Calculated properties

Within r²SCAN, U2Os2Zn intermetallic (#71) is found to have a mean U Bader volume of 19.2 Å³, a mean Os Bader volume of 20.9 Å³ and a mean Zn Bader volume of 14.0 Å³.

GdHAt2 (P63/mmc) was studied in r²SCAN+rVV10, where its m* of holes parallel to the (001) plane equals 1.1 m_0 and its hole effective mass along [001] equals 0.96 m_0.